Calculated properties

At the PBEsol on HSE06 geometries level, Mg on B's site in BN [F-43m] (charge +1, spin 1, about C3v symmetry, nucleus: N with 3 B at 1.51 to 1.53 Å and 1 Mg at 1.85 Å, with the most spin, mean of 3 alike) (remark: probably depends on the cell's size) shows an a_iso(¹⁴N) of 2.48 MHz, a dipolar hyperfine coupling T of ¹⁴N (A∥ = A_iso + 2T) of 5.04 MHz, a C_Q(¹⁴N) of -1.53 MHz and a spin-up minus spin-down electron count in the atom's Voronoi cell of 0.190 electrons.
At the HSE06 hybrid DFT level, the N–Zr complex (N_i–Zr_Al) in AlN (charge -1, spin 1/2, about C1 symmetry, nucleus: N with 2 Al at 1.78 to 1.89 Å and 1 Zr at 2.04 Å, part of the defect and with the most spin) (remark: this charge is never the stable one) shows an a_iso(¹⁴N) of 26.7 MHz, a dipolar hyperfine coupling T of ¹⁴N (A∥ = A_iso + 2T) of 21.1 MHz, a C_Q(¹⁴N) of 3.34 MHz, an asymmetry parameter η of 0.05, a spin-up minus spin-down electron count in the atom's Voronoi cell of 0.420 electrons and a s contribution to the site's PAW-sphere spin magnetisation of 0.014 electrons.